[r²SCAN+rVV10] HNMe2 adsorbed on Si(100)-(2×1), with one NH2 and one H on each dimer, and every NH2 on the same side of the row, coverage 0.85 per nm², intact: shortest donor-H-to-acceptor distance in N-H···N hydrogen bonds from the surface = 1.97 Å
[optB86b-vdW on r²SCAN geometries] WSi2 [I4/mmm], interstitial nickel atom (Ni_i) (remark: not checked against measurements; may not be converged with the cell's size): dissolution energy of Ni, referenced to bulk Ni = 1.63 eV
[harmonic transition-state theory on r²SCAN+rVV10//rev-vdW-DF2] N2H4* → 2 NH2* on NH-precovered Ru(0001) (9.8 NH/nm²), surface cell area 1.02 nm² (remark: the same calculation in rev-vdW-DF2 missed its lab check on clean surfaces' barriers; the layer rearranges into a higher form than its reference, and a lower one may exist; the barrier may be too high, as the path starts above the reactants' lowest state): log10 of the forward rate constant in s⁻¹ at 200 °C = 6.6, log10 of the forward rate constant in s⁻¹ at 300 °C = 7.6, log10 of the forward rate constant in s⁻¹ at 400 °C = 8.4, common logarithm of the rate constant of the back reaction in s⁻¹ per site, at 300 °C and unit coverages = -2.9
[RPBE//r²SCAN+rVV10] (0001) surface of fluorinated α-Al2O3, 15.3 F atoms/nm², ligand transfer F* + HCl → Cl* + HF, which hands Cl to a top Al atom (originally bonded to 3 O and 3 F), 1.37 nm² surface cell (remark: r2SCAN+rVV10 missed its lab check on barriers; a lower path may exist): intrinsic barrier from the adsorbed state = 3.71 eV, transition-state energy vs. reactants at infinite separation = 3.76 eV, transition-state energy relative to the adsorbed products = 2.41 eV, overall barrier including desorption (largest rise from any state to a later one) = 3.76 eV